Q: What does r²SCAN with semicore states give for an In atom (bonded to 5 O at 2.03 to 2.30 Å) in a-InGaZnO$_4$ at a low density of 4.75 g/cm³ (non-defective cell, melt-quench realization 8) (remark: such values missed their lab check, which had only other elements; a learned potential made the glass)?
A: The ¹¹⁵In C_Q is -191 MHz.